DFT results

AgCuAl2S4 (I-42m); HISS; me* 0.26 m_e